Simulation summary

We ran DFT-r2SCAN on Ca8La8Pd48C [P4/mmm, No. 123] (no spin) and found that its volume per atom is 17.6 A^3/atom.
When CaCu2O4 [I41/a, No. 88] is calculated with DFT-HSE06, the calculated minimum direct band gap is 2.31 eV.
We ran DFT-r2SCAN on Zr2O3Se [P21] and found that its volume per atom is 15.0 A^3/atom.
We ran DFT-r2SCAN on La23RuO26(O2)11 [Pm, No. 6] (remark: the magnetic order is undecided) and found that its maximum local magnetic moment is 1.46 μ_B, its magnetization is 0.03 T and its min(E_non-FM) − EFM is 0.0 meV per magnetic atom.
We ran a learned potential (on structures that it relaxed and DFT didn't) on ZnAl3GeN5 [Cm] (ion: Cu, by: interstitial, directions: 1) and found that its ML-potential diffusion barrier for interstitial copper along the most favourable path is 1.92 eV.
When InZr4N5 [R-3m, No. 166] is calculated with DFT-r2SCAN, the shear modulus of elasticity is 90 GPa and the modulus of elasticity is 223 GPa.
When GdIn17Ga18As36 [P-4m2, No. 115] is calculated with r2SCAN+rVV10 (remark: the magnetic order is undecided), the maximum local magnetic moment is 7.02 μ_B, the magnetization is 0.04 T and the min(E_non-FM) − EFM is 0.0 meV per magnetic atom.
When NaCu3O4 [Pmmm, No. 47] is calculated with DFT-r2SCAN (remark: the magnetic order is undecided), the net magnetic moment μ is 0.00 Bohr magnetons per atom.
We ran DFT-r2SCAN on Ti2Ru4SnSi [P4/mmm, No. 123] and found that its heat of formation is -0.78 eV/atom.
Experimentally, HfSiSe (P4/nmm) has a density of 8.65 g/cm³ (tetragonal, X-ray density). We ran DFT-r2SCAN on HfSiSe [P4/nmm, No. 129] and found that its theoretical density is 8.23 g/cm³, its formation energy ΔEcp relative to the most competing phases is -38 meV atom⁻¹, its atomisation energy per atom is 5.65 eV/atom and its density of states at the Fermi energy is 0.16 per eV per atom.
When orthorhombic SnF2 is calculated with DFT-r2SCAN, the hydrogenic donor binding energy is 151.1 meV, the hydrogenic donor radius is 4.1 Å and the static dielectric constant for point-charge screening is 13.5.
We ran DFT-r2SCAN on B7C2N7 [Cm] and found that its heat of formation is -1.16 eV/atom.
We ran DFT-r2SCAN on K2NiS2 [Immm, No. 71] and found that its bulk modulus K is 40 GPa.
When MgHfW3O12 [P213, No. 198] is calculated with DFT-r2SCAN, the net magnetic moment μ is 0.00 Bohr magnetons per atom.
When La3Y8Cr4ThN20 [P422, No. 89] is calculated with DFT-r2SCAN, the net magnetic moment μ is 0.03 Bohr magnetons per atom.
When the (001) Sr9Ti4O17 surface [I4/mmm, No. 139] is calculated with DFT-r2SCAN, the ionization potential (IP) is 4.04 eV.
When the (010) surface of Ca3ErSc7ThO16 [P21] is calculated with DFT-r2SCAN, the surface energy γ is 1.07 J/m2.
We ran DFT-r2SCAN on NiRu3Al4 [P4/mmm, No. 123] and found that its average energy of a set of vacancies is 1.97 eV.
When Zr2Sb [I4/mmm, No. 139] is calculated with DFT-r2SCAN, the calculated band gap Eg is 0.00 eV.
When Na2CaGeO4 [Pmn21, No. 31] is calculated with DFT-r2SCAN, the volume per atom is 14.8 A^3/atom.
When the (100) surface of Bi2O2(C4O4) [C2/m, No. 12] is calculated with r2SCAN+rVV10, the ionization potential (IP) is 5.00 eV.
We ran DFT-r2SCAN on MgCuAs [F-43m, No. 216] and found that its bulk modulus K is 87 GPa.
When a H interstitial defect (H_i) in half-Heusler TiPtSn is calculated with the study of a defect (r2SCAN, against HSE06's band edges), the energy of formation of the defect with the Fermi energy at the gap centre, in the growth limit that favours it is 1.62 eV and the formation energy of interstitial H⁺ with the Fermi level at the valence band maximum is 0.97 eV.
We ran DFT-r2SCAN on CsSc2ThTe2 [Amm2, No. 38] and found that its heat of formation is -0.91 eV/atom.
In the lab, Cd (phase not stated) shows a mean surface energy of 0.67 J/m² (573 K). We ran r2SCAN+rVV10 on the (10-10) hcp Cd surface [P63/mmc, No. 194] and found that its surface energy γ is 0.75 J/m2.
When ThAgSbO [P4/nmm, No. 129] is calculated with DFT-r2SCAN, the theoretical density is 9.65 g/cm³, the formation energy ΔEcp relative to the most competing phases is 24 meV atom⁻¹, the atomisation energy per atom is 5.45 eV/atom and the density of states at the Fermi energy is 0.01 per eV per atom.
We ran HSE06 with spin-orbit coupling where it matters, averaged at 300 K on ZnAl2P2S [Pca21, No. 29] (carriers: holes) and found that its average effective mass of holes with the HSE06 hybrid functional is 0.91 mₑ.
When KGe5P7 [P2/m, No. 10] is calculated with an optimally tuned hybrid (PBE-based, with a spin-orbit correction), the calculated difference between the minimum direct gap and the fundamental gap with the optimally tuned hybrid functional is 0.12 eV.
We ran DFT-r2SCAN on BaBi4Ti4O15 [Cmc21] (elements: metals) and found that its lowest energy change on exchanging the positions of two dissimilar atoms is 0.12 eV.
We ran r2SCAN+rVV10 on Cs3KAu2Br2 [P4/mmm, No. 123] and found that its theoretical density is 5.76 g/cm³, its formation energy ΔEcp relative to the most competing phases is 15 meV atom⁻¹ and its atomisation energy per atom is 2.90 eV/atom.
When Na3PbNb4O12 [Im-3, No. 204] is calculated with DFT-r2SCAN, the bulk modulus K is 144 GPa.
We ran DFT-r2SCAN on LiRhAl2 [R-3m, No. 166] and found that its heat of formation is -0.68 eV/atom.